PET-OMat-S (machine-learned potential) gives the (100) tetragonal Ir<sub>2</sub>SrSi<sub>2</sub> surface (I4/mmm) (4.1 Å film) a surface energy of 1.50 J/m².

SevenNet-0 (machine-learned potential) predicts that the (110) surface of Ru2CoCuAl2 (P4/mmm) (8.2 Å film) has a surface energy of 2.15 J/m².

HSE06 gives the (100) surface of La2TaN3O (Immm) (4.0 Å film) a surface energy of 0.98 J/m².

PET-OMat-S (machine-learned potential) predicts that the (10-10) surface of Sc2Ni3Si (P63/mmc) (8.6 Å film) has a surface energy of 1.67 J/m².

PBEsol gives the (11-20) trigonal Zn<sub>2</sub>Ag<sub>2</sub>MgSr surface (P-3m1) (4.5 Å film) a surface energy of 0.93 J/m².

PBEsol gives the (110) monoclinic AgCsS<sub>3</sub> surface (C2/c) (10.3 Å film) (remark: doubtful: a label or description may not fit the structure that was computed) a surface energy of 0.19 J/m².

PBEsol predicts that the (001) orthorhombic AuMgSr surface (Pnma) (13.4 Å film) has a surface energy of 0.74 J/m².

PBEsol predicts that the (001) surface of NiCu3 (Pmmn) (17.2 Å film) has a surface energy of 1.82 J/m².

HSE06 gives the (100) tetragonal PtIr<sub>2</sub> surface (I4/mmm) (8.2 Å film) (remark: doubtful: it includes the strain energy of another functional's geometry) a surface energy of 2.79 J/m².

rigid-ion Morse (force field) predicts that the (100) surface of Mg3MnO4 (I4/mmm) (4.3 Å film) (remark: not the ground state) has a surface energy of 1.04 J/m².

vdW-DF2 gives the (11-20) trigonal CoFe<sub>5</sub> surface (P-3m1) (7.9 Å film) (remark: doubtful: it includes the strain energy of another functional's geometry) a surface energy of 1.92 J/m².

r²SCAN predicts that the (001) monoclinic CuAg<sub>4</sub> surface (C2/c) (6.9 Å film) has a surface energy of 0.95 J/m².

PET-OMat-S (machine-learned potential) predicts that the (100) tetragonal NiCoCaSi<sub>2</sub> surface (I-4m2) (5.8 Å film) has a surface energy of 1.45 J/m².

r²SCAN gives the (11-20) hexagonal SnCu<sub>3</sub> surface (P6<sub>3</sub>/mmc) (13.7 Å film) a surface energy of 1.11 J/m².

r²SCAN gives the (110) surface of Hf2TaMoSi2 (Pmc21) (9.7 Å film) a surface energy of 2.98 J/m².

HSE06 gives the (100) surface of TiNi2Al5 (I4/mmm) (3.9 Å film) (remark: doubtful: it includes the strain energy of another functional's geometry) a surface energy of 1.94 J/m².

HISS predicts that the (010) surface of InAlS2 (Ima2) (4.5 Å film) (remark: doubtful: it includes the strain energy of another functional's geometry) has a surface energy of 0.50 J/m².

TM gives the (10-10) trigonal Al<sub>3</sub>Ni<sub>2</sub>Pt surface (P-3m1) (7.2 Å film) (remark: doubtful: it includes the strain energy of another functional's geometry) a surface energy of 2.17 J/m².

r²SCAN+rVV10 gives the (110) monoclinic Cr<sub>2</sub>Mg<sub>2</sub>O<sub>7</sub> surface (C2/m) (4.9 Å film) a surface energy of 0.94 J/m².

SevenNet-l3i5 (machine-learned potential) predicts that the (11-20) trigonal CoCuK<sub>2</sub>H<sub>6</sub> surface (P-3m1) (8.3 Å film) has a surface energy of 0.30 J/m².

r²SCAN+rVV10 gives the (001) monoclinic HfCu<sub>2</sub>S<sub>2</sub>Se surface (C2/m) (6.6 Å film) (remark: doubtful: it includes the strain energy of another functional's geometry) a surface energy of 0.56 J/m².

LDA predicts that the (100) tetragonal InNa<sub>4</sub>Br<sub>5</sub> surface (I4/m) (14.4 Å film) (remark: doubtful: it includes the strain energy of another functional's geometry) has a surface energy of 0.26 J/m².

EAM (force field) gives the (100) tetragonal Cu<sub>2</sub>Ni<sub>3</sub>Co<sub>2</sub> surface (I4mm) (6.1 Å film) a surface energy of 2.02 J/m².

LDA gives the (100) tetragonal MoV<sub>8</sub> surface (I4/mmm) (4.5 Å film) (remark: doubtful: it includes the strain energy of another functional's geometry) a surface energy of 2.94 J/m².